Calculated properties

Within RPBE-D3//r2SCAN+rVV10, tricarbonyl(1,3-cyclohexadiene)ruthenium adsorbed on bare α-MoO3(010) (non-dissociative adsorption, θ = 0.77 nm⁻²) (remark: not checked against measurements; the gap nearly closes, so it's sensitive to the cell and method) is found to have an E_slab+ads − E_slab − E_ads,free of -0.48 eV.
Within ωB97M-V//r2SCAN+rVV10, AlHMe2 adsorbed on Si(100)-(2×1), with one H on each dimer atom (non-dissociative adsorption, θ = 0.85 nm⁻²) (remark: not checked against measurements; counts from the monomer, though the vapour can be largely dimers; at best metastable, as a reacted form is lower in r2SCAN+rVV10) is found to have an E_slab+ads − E_slab − E_ads,free of -0.80 eV.
Within r2SCAN+rVV10, OH adsorbed on amorphous Al2O3 with 7.2 OH per nm² (non-dissociative adsorption, θ = 0.90 nm⁻²) (remark: not checked against measurements; one small patch, and a learned potential made the glass; the surface is metastable, as it has a lower form; at best metastable, as a reacted form is lower in r2SCAN+rVV10) is found to have an E_slab+ads − E_slab − E_ads,free of -1.10 eV.
Within RPBE//rev-vdW-DF2, MoOCl4 on B-precovered Mo(110) (23.2 B/nm²) (supercell area of 1.12 nm²) (remark: the same calculation in rev-vdW-DF2 missed its lab check on clean surfaces; an adsorbed state may be short-lived) is found to have a chemisorption or physisorption energy (negative if bound) of -0.68 eV.
TiI4 adsorbed on Si-terminated C54-TiSi2(111) precovered with 10.3 Cl per nm² (1.36 nm² cell) was studied in rev-vdW-DF2 (remark: this method missed its lab check on clean surfaces; the surface itself rearranges; the layer rearranges into a lower form than its reference; it may split as it lands; the layer has a lower arrangement that the search missed; may include a further rebuilding of the surface), where its chemisorption or physisorption energy (negative if bound) equals -0.58 eV.
tBuNH2 adsorbed on hydroxylated monoclinic ZrO2(-111), with 4.5 bridging OH per nm² (non-dissociative adsorption, θ = 0.75 nm⁻²) was studied in HSE06-D3//r2SCAN+rVV10 (remark: not checked against measurements), where its E_slab+ads − E_slab − E_ads,free equals -1.52 eV.
RhH(PF3)4_ad on the RhAl(110) facet terminated by both Al and Rh and already bearing CH3CH(CH2)CH3 at a surface density of 1.7 nm⁻² (supercell area of 1.77 nm²) was studied in r2SCAN+rVV10//rev-vdW-DF2 (remark: the same calculation in rev-vdW-DF2 missed its lab check on clean surfaces), where its chemisorption or physisorption energy (negative if bound) equals -0.89 eV and its weakening of adsorption relative to the clean surface (positive if weaker) equals -0.17 eV.
Within r2SCAN+rVV10, Sn(NMe2)4 adsorbed on TiN(111), with a full layer of O in the places of the next N, and H on one O in three (non-dissociative adsorption, θ = 1.08 nm⁻²) (remark: not checked against measurements; an idealized termination; at best metastable, as a reacted form is lower in r2SCAN+rVV10) is found to have an E_slab+ads − E_slab − E_ads,free of -0.85 eV.
Within ωB97M-V//r2SCAN+rVV10, ZrCl4/H:4H-SiC(0001), with each top-layer Si bonded to a single H (non-dissociative adsorption, θ = 1.02 nm⁻²) (remark: not checked against measurements) is found to have an E_slab+ads − E_slab − E_ads,free of -0.41 eV.
Within r2SCAN+rVV10, AsH3/graphene (freestanding) (non-dissociative adsorption, θ = 0.77 nm⁻²) (remark: not checked against measurements) is found to have an E_slab+ads − E_slab − E_ads,free of -0.20 eV.
MoOCl4 adsorbed on amorphous HfO2 with 6.7 OH per nm² (coverage 0.84 per nm², intact) was studied in RPA+rSE@PBEsol//r2SCAN+rVV10 (remark: not checked against measurements; one small patch, and a learned potential made the glass; at best metastable, as a reacted form is lower in r2SCAN+rVV10; a bond of the surface opens), where its E_slab+ads − E_slab − E_ads,free equals -2.21 eV.
Within r2SCAN+rVV10, SOCl2 on partially silylated alpha-cristobalite SiO2(101) with 2.4 OSiMe3 and 2.4 OH per nm² (non-dissociative adsorption, θ = 0.61 nm⁻²) (remark: not checked against measurements; distant slab atoms move, so it may depend on the cell's size; one of several forms of this termination; at best metastable, as a reacted form is lower in r2SCAN+rVV10) is found to have an E_slab+ads − E_slab − E_ads,free of -0.51 eV.